Relaxed structures from a DFT study of the aqueous cleavage of the Si-C bond of Si(OH)3-CF3 (a cluster model of a low-k film, as made or after a plasma) by HF; 3 further explicit waters

They can include metastable forms and fragments. Learned potentials proposed many of the starting structures.

The reactants' complex (1 C, 4 F, 10 H, 6 O and 1 Si atoms, singlet), relaxed in B3LYP-D4 in a continuum of water:
22
pbc="F F F"
O -1.353 -0.614 -1.408
Si -0.181 0.506 -1.303
O 1.292 -0.109 -1.016
O -0.559 1.762 -0.349
C -0.074 1.256 -3.075
F -1.186 1.965 -3.414
F 0.974 2.112 -3.221
F 0.076 0.309 -4.041
F -2.452 -1.233 0.936
O 0.24 1.596 2.224
O 1.458 -2.214 0.673
O -0.475 -1.06 2.247
H -1.854 -0.865 -0.593
H 1.398 -0.91 -0.44
H -0.252 1.774 0.595
H -1.581 -1.155 1.54
H 1.186 1.766 2.367
H -0.222 2.168 2.858
H 2.325 -2.361 1.083
H 1.204 -3.072 0.295
H -0.207 -0.109 2.3
H 0.245 -1.512 1.741

The products' complex (1 C, 4 F, 10 H, 6 O and 1 Si atoms, singlet), relaxed in B3LYP-D4 in a continuum of water:
22
pbc="F F F"
O -1.545 -1.027 0.119
Si -0.656 -1.468 1.399
O 0.292 -0.281 1.966
O 0.188 -2.814 1.091
C 0.791 0.664 -1.85
F 1.356 0.114 -2.941
F 1.758 0.838 -0.931
F 0.333 1.882 -2.195
F -1.648 -1.916 2.596
O -2.349 1.496 -0.101
O -0.14 2.326 1.332
O 1.992 -2.656 -0.895
H -0.016 0.032 -1.459
H 0.122 0.67 1.75
H 0.863 -2.772 0.361
H 0.598 2.714 0.835
H -2.323 1.808 -1.019
H -1.882 -0.089 0.023
H -1.59 1.937 0.345
H -0.281 2.922 2.086
H 2.58 -1.894 -0.768
H 1.556 -2.487 -1.745

An intermediate (1 C, 4 F, 10 H, 6 O and 1 Si atoms, singlet), relaxed in B3LYP-D4 in a continuum of water:
22
pbc="F F F"
O 2.062 -0.402 -0.445
Si 0.761 -0.894 -1.402
O 0.728 -2.368 -2.191
O -0.595 0.136 -1.427
C -0.005 -1.819 0.197
F -1.244 -2.372 -0.019
F 0.767 -2.867 0.636
F -0.172 -1.032 1.309
F 1.416 -0.111 -2.786
O 1.452 1.558 1.438
O -2.624 0.987 2.226
O -0.907 1.847 0.508
H 2.772 0.038 -0.937
H 1.052 -2.347 -3.103
H -0.64 0.699 -2.216
H -1.596 1.51 1.185
H 1.758 0.844 0.827
H 2.037 2.313 1.27
H -3.531 1.278 2.036
H -2.66 0.017 2.2
H -0.862 1.172 -0.252
H 0.03 1.812 0.945

An intermediate (1 C, 4 F, 10 H, 6 O and 1 Si atoms, singlet), relaxed in B3LYP-D4 in a continuum of water:
22
pbc="F F F"
O -0.062 2.52 -0.376
Si -0.043 1.231 0.663
O -1.367 0.455 1.312
O -0.265 0.176 -0.822
C 1.701 0.428 1.054
F 1.665 -0.292 2.215
F 2.668 1.373 1.236
F 2.206 -0.421 0.121
F 0.154 2.207 2.044
O -2.18 -2.196 1.325
O 1.119 0.791 -2.951
O -0.401 -2.394 -0.699
H 0.08 3.379 0.048
H -1.592 0.759 2.206
H 0.255 0.417 -1.653
H -0.296 -0.843 -0.755
H -1.983 -1.231 1.329
H -3.106 -2.267 1.047
H 0.576 1.191 -3.65
H 1.509 0.002 -3.361
H 0.422 -2.787 -0.37
H -1.059 -2.5 0.037
